Calculated properties

r²SCAN gives GeSc₂Te (space group R3m) an unscreened Drude ħω_p of 1.83 eV, a minimum principal-axis bare plasma energy ħω_p,min of 1.59 eV, a lowest-energy plasmon of 16.29 eV, an interband transition threshold of 0.58 eV, a solar absorptance of an opaque sample of 56 % and a T_lum (film thickness 10 nm) of 32 %.

r²SCAN gives Hf₄N₅Zr (space group I4/m) a C16 of 52.6 GPa.

r²SCAN gives As₃La₁₀Sn₃ (space group P-62m) an occupation n_5p per Sn atom of 2.9, a barycentre of the filled part of the Sn 5p band referenced to the Fermi energy of -1.69 eV, an occupation n_4s per As atom of 1.5, a barycentre of the filled part of the As 4s band referenced to the Fermi energy of -10.57 eV, an occupation n_4p per As atom of 3.7 and a barycentre of the filled part of the As 4p band referenced to the Fermi energy of -2.70 eV.

r²SCAN+rVV10 predicts that C₃₀H₂₈N₄ (space group P-1) has an energy above hull (E_hull) of 174 meV per atom, a cohesive energy of 5.10 eV atom⁻¹ and a crystallographic density D_x of 1.31 g cm⁻³.